Computed values

Crystal  System  Method  Remark  Result
AB-type thermal ALD process for Ir on Ir(111) (A = Ir(C₂H₄)₂(acac), B = (CH₃)₂NNH₂)  doses: 10 Pa for 2 s then 100 Pa for 10 s, with 5 s purges, acac: acetylacetonate  a mean-field microkinetic model on RPBE//rev-vdW-DF2 (worse than guessing on published processes)  this model missed its lab check; the model has no sink for the precursor's carbon, so any that stays limits growth; no growth of Ir, with solid C favoured; that may be false, as this functional puts deposition too far uphill  net Ir gain per ALD cycle at a substrate temperature of 100 °C 0.00 atoms/nm²; net Ir gain per ALD cycle at a substrate temperature of 200 °C 0.00 atoms/nm²
thermal atomic layer deposition of IrSi on the silicon-terminated (011) surface of IrSi (lattice parameters b < a < c) from Ir(Me-amd)(CO)₂ followed by SiH₂I₂  doses: 10 Pa for 2 s then 100 Pa for 10 s, with 5 s purges, Me-amd: N,N'-dimethylacetamidinate  a mean-field microkinetic model on optB88-vdW//rev-vdW-DF2 (worse than guessing on published processes)  this model missed its lab check; growth from the precursor alone may be false; the precursor already loosens a ligand as it lands; the model has no sink for the precursor's carbon, so any that stays limits growth; some by-products' volatility is assumed; unlimited, CVD-like growth from an endless supply of gas, off the film's composition, with solid C favoured  net Ir gain per ALD cycle at a substrate temperature of 400 °C 13000 atoms/nm²; net Si gain per ALD cycle at a substrate temperature of 400 °C 790 atoms/nm²